Simulation summary

[r²SCAN] tetragonal La3InGa2 (space group No. 123): unscreened plasma energy of free electrons = 3.28 eV, least unscreened plasma energy over polarisations = 2.87 eV, lowest plasmon = 12.15 eV, plasmonic quality −ε1/ε2 at 633 nm = 0.12, sunlight absorbed by an opaque piece = 37 %, daylight through a 10 nm film = 19 %
[r²SCAN] tetragonal La2Au4InGe3 (space group No. 115): unscreened plasma energy of free electrons = 4.25 eV, least unscreened plasma energy over polarisations = 3.39 eV, lowest plasmon = 12.65 eV, plasmonic quality −ε1/ε2 at 633 nm = 0.05, sunlight absorbed by an opaque piece = 43 %, daylight through a 10 nm film = 24 %
[r²SCAN] hexagonal Sc4AuZnC2 (space group No. 187): unscreened plasma energy of free electrons = 3.12 eV, least unscreened plasma energy over polarisations = 1.65 eV, lowest plasmon = 12.40 eV, sunlight absorbed by an opaque piece = 51 %, daylight through a 10 nm film = 26 %, width of hyperbolic range = 0.05 eV
[r2SCAN+rVV10] rhombohedral Ba2PdAl (space group No. 160): unscreened plasma energy of free electrons = 2.88 eV, least unscreened plasma energy over polarisations = 1.95 eV, lowest plasmon = 5.54 eV, plasmonic quality −ε1/ε2 at 633 nm = 0.98, sunlight absorbed by an opaque piece = 41 %, daylight through a 10 nm film = 52 %
[r2SCAN+rVV10] rhombohedral Y8Sn3AsTe4 (space group No. 166): unscreened plasma energy of free electrons = 2.69 eV, least unscreened plasma energy over polarisations = 2.63 eV, lowest plasmon = 15.12 eV, sunlight absorbed by an opaque piece = 62 %, daylight through a 10 nm film = 39 %, width of hyperbolic range = 0.00 eV
[r²SCAN] BaSrAgAu (space group F-43m): unscreened plasma energy of free electrons = 4.45 eV, lowest plasmon = 6.42 eV, plasmonic quality −ε1/ε2 at 633 nm = 0.08, sunlight absorbed by an opaque piece = 45 %, daylight through a 10 nm film = 50 %, mean interband ε2 from 800 to 2500 nm = 16
[r²SCAN] orthorhombic SrMgIn2 (space group No. 63): unscreened plasma energy of free electrons = 3.95 eV, least unscreened plasma energy over polarisations = 3.57 eV, lowest plasmon = 10.78 eV, plasmonic quality −ε1/ε2 at 633 nm = 0.20, sunlight absorbed by an opaque piece = 38 %, daylight through a 10 nm film = 21 %
[r²SCAN] hexagonal Hf4GeSiC2 (space group No. 187): unscreened plasma energy of free electrons = 4.85 eV, least unscreened plasma energy over polarisations = 4.17 eV, lowest plasmon = 19.98 eV, sunlight absorbed by an opaque piece = 45 %, daylight through a 10 nm film = 23 %, width of hyperbolic range = 0.00 eV
[r²SCAN] hexagonal CaZnSi (space group No. 194): unscreened plasma energy of free electrons = 1.56 eV, least unscreened plasma energy over polarisations = 1.21 eV, lowest plasmon = 13.71 eV, sunlight absorbed by an opaque piece = 50 %, daylight through a 10 nm film = 18 %, width of hyperbolic range = 0.00 eV
[r²SCAN] trigonal CaYPt2Ga2 (space group No. 164): unscreened plasma energy of free electrons = 5.46 eV, least unscreened plasma energy over polarisations = 3.83 eV, lowest plasmon = 12.86 eV, plasmonic quality −ε1/ε2 at 633 nm = 1.0, sunlight absorbed by an opaque piece = 36 %, daylight through a 10 nm film = 50 %
[r²SCAN] SrAu4In4 (space group P42/nmc): unscreened plasma energy of free electrons = 4.88 eV, least unscreened plasma energy over polarisations = 4.16 eV, lowest plasmon = 10.15 eV, plasmonic quality −ε1/ε2 at 633 nm = 0.73, sunlight absorbed by an opaque piece = 27 %, daylight through a 10 nm film = 24 %
[r²SCAN] NbRh6Ga5 (space group Immm): unscreened plasma energy of free electrons = 3.59 eV, least unscreened plasma energy over polarisations = 1.75 eV, lowest plasmon = 18.75 eV, sunlight absorbed by an opaque piece = 46 %, daylight through a 10 nm film = 19 %, width of hyperbolic range = 0.01 eV
[r²SCAN] orthorhombic SrLaAg2 (space group No. 38): unscreened plasma energy of free electrons = 3.50 eV, least unscreened plasma energy over polarisations = 2.75 eV, lowest plasmon = 10.16 eV, plasmonic quality −ε1/ε2 at 633 nm = 0.46, sunlight absorbed by an opaque piece = 38 %, daylight through a 10 nm film = 43 %
[r²SCAN] NbMoRh6 (space group P4/mmm): unscreened plasma energy of free electrons = 5.47 eV, lowest plasmon = 9.66 eV, sunlight absorbed by an opaque piece = 31 %, daylight through a 10 nm film = 6 %, width of hyperbolic range = 0.00 eV, mean interband ε2 from 800 to 2500 nm = 57
[r²SCAN] monoclinic La3Ga2Al4 (space group No. 12): unscreened plasma energy of free electrons = 3.46 eV, least unscreened plasma energy over polarisations = 2.93 eV, lowest plasmon = 12.71 eV, sunlight absorbed by an opaque piece = 50 %, daylight through a 10 nm film = 28 %, width of hyperbolic range = 0.00 eV
[r²SCAN] hexagonal YZn5 (space group No. 191): unscreened plasma energy of free electrons = 5.37 eV, least unscreened plasma energy over polarisations = 5.11 eV, lowest plasmon = 11.63 eV, sunlight absorbed by an opaque piece = 41 %, daylight through a 10 nm film = 19 %, width of hyperbolic range = 0.00 eV